Crystal & Space group & System & Theory & Remark & Result & observed \\
\hline
Cs2LaBiSe4 & P2/m & Zn substituting for Bi, 1 in 4 & r2SCAN+rVV10 & - & net spin moment of the cell 0.996 μB; largest spin moment on one atom 0.208 μB & - \\
Ga3Ta4Hf4Si & P2 & - & r2SCAN & - & transverse speed of sound in a polycrystal 2.943 km/s; elastic Debye temperature 371.8 K & - \\
V2CS & R-3m & - & PBEsol & - & lowest optical phonon at the zone centre (negative if imaginary) 200.1 cm⁻¹ & - \\
Al4Cu2Ti & R3m & (11-20) facet, 7.0 Å thin film & r2SCAN+rVV10 & - & work function 4.01 eV & - \\
WSTe & - & neutral V_Te center in a sheet, 48-atom simulation cell, with respect to the elemental phases & PBEsol & - & formation energy 1.62 eV & - \\
BeCd2SeTe2 & Imm2 & - & r2SCAN & - & formation energy -0.54 eV/atom & - \\
AuKSe2 & P4/mbm & neutral V_K center, 32-atom simulation cell, with respect to the elemental phases & HSE06 & doubtful: it includes the strain energy of another functional's geometry & formation energy 3.57 eV & - \\
Cu7Rh & Fm-3m & neutral Cu_Rh center, Rh-rich case, periodic cell with 32 atoms & r2SCAN & - & formation energy -0.04 eV & - \\
Al2GaPAs2 & C2/m & - & r2SCAN & - & density of states within about 0.4 eV of the Fermi level 0.365 states/eV per atom & - \\
AlZn & P4/mmm & Cd_Zn center, 1/16 substitution & PBEsol & - & density of states within about 0.4 eV of the Fermi level 0.327 states/eV per atom & - \\
GeBiSbTe4 & Cm & - & SCAN+rVV10 & doubtful: it includes the strain energy of another functional's geometry & formation energy -0.08 eV/atom & - \\
TiAg3Zn12 & P4/mmm & In substituting for Ag (site 1 of 2), 1 in 6 & HSE06 & - & density of states within about 0.4 eV of the Fermi level 0.292 states/eV per atom & - \\
β-NaFeO2-type magnesium silicon nitride & - & Co_Mg center, 1/8 substitution & PBEsol & - & net spin moment of the cell 3 μB; largest spin moment on one atom 2.270 μB & - \\
NiFe4 & R-3m & (10-11) facet, 8.4 Å thin film & r2SCAN & - & mean distance to the nearest neighbour 2.456 Å; distance between the film's outermost nuclei 7.988 Å; shortest distance between two atoms 2.419 Å & - \\
Si5C & Cmc2_1 & N_C center, 1/6 substitution & r2SCAN & - & lattice constant a 3.605 Å; lattice constant b 9.704 Å; lattice constant c 12.23 Å; mean distance from the doped site to its 4 nearest neighbours 2.106 Å; change in volume per atom 0.050 % & - \\
BiAsS3 & Pnma & (010) surface, 7.5 Å film & LDA & - & surface energy 0.54 J/m2 & - \\
Au5Cu & Amm2 & (010) surface, 4.3 Å film & PET-OMat-S (machine-learned potential) & - & surface energy 0.92 J/m2 & - \\
HgCd2O3 & Imm2 & (0 1 0) facet, 16.2 Å thin film & r2SCAN & - & electron affinity 5.60 eV & - \\
Pb3SSeTe & P2_1/m & (0 1 0) facet, 8.7 Å thin film & HSE06 & - & surface energy 0.22 J/m2 & - \\
PdNb2S6 & C2/m & neutral Pd-on-S antisite (site 2 of 3), 27-atom cell, from the pure elements & rVV10 & - & formation energy 1.71 eV & - \\
Zn4AuAgY6 & I4/mmm & - & PBEsol & - & density of states within about 0.4 eV of the Fermi level 0.816 states/eV per atom; energy of mixing from Y3AgZn2 and Y3AuZn2 in the P4/mmm structure -1.309 meV/atom & - \\
calcium indate (CaIn2O4) & Cmcm & F_O center (next to 2 Ca and 3 In), 1/16 substitution & HSE06 & - & calculated widest gap near the Fermi level 2.652 eV; calculated gap between filled and empty levels 0.000 eV & undoped CaIn2O4 (Pnma): band gap 3.2 eV (powder, approximate, RuO2-loaded photocatalyst) \\
TiTa3Mg4N8 & R-3m & neutral Ti_Mg center (site 1 of 2), cell size N_atoms = 32 & PBEsol & - & density of states within about 0.4 eV of the Fermi level 0.291 states/eV per atom & - \\
BiCaO2I & Cmcm & (1 1 0) facet, 15.7 Å thin film & SevenNet-l3i5 (machine-learned potential) & - & surface energy 0.54 J/m2 & - \\
YbK2CsP2O8 & P-3m1 & N_O center (site 1 of 2), 1/16 substitution & AK13 & 4f levels left out; 4f moments left out & net spin moment of the cell 1.001 μB; largest spin moment on one atom 0.566 μB & - \\
Au6Zr2Sc & C2/m & neutral Sc_Au center (next to 5 Au, 3 Sc and 2 Zr), cell size N_atoms = 27 & r2SCAN & - & mean outward shift of the defect site's first shell of neighbours 0.047 Å; largest shift of a host atom 0.318 Å & - \\
Rh4YB4 & P4_2/nmc & Ga_B center, 1/16 substitution & r2SCAN & - & substitution energy 0.21 eV & - \\
molybdenum tetrachloride (MoCl4) & C2/m & - & vdW-DF & - & volume 25.4 Å³/atom & - \\
FeV5C2 & Pmn2_1 & - & PBEsol+DMFT & - & largest lasting moment of a d shell in the paramagnet 0.459 μB; largest instantaneous moment of a d shell 1.829 μB; mass enhancement of the quasiparticles 1.340 & - \\
Au2SrGe2 & P4/nmm & (1 1 0) facet, 4.4 Å thin film & HSE12s & doubtful & density of states within about 0.2 eV of the Fermi level 0.403 states/eV per atom & - \\
HfFe5B2 & Immm & - & r2SCAN & - & density of states within about 0.4 eV of the Fermi level 0.381 states/eV per atom; spin polarisation near the Fermi level -3.42 %; largest spin moment on one atom 2.439 μB & - \\
PtTe2 & P-3m1 & Ti substituting for Pt, 16.7% Ti & HSE12 & doubtful: the run may have ended in a false, metastable or unconverged electronic or spin state & net spin moment of the cell 0.001 μB; largest spin moment on one atom 0.018 μB & - \\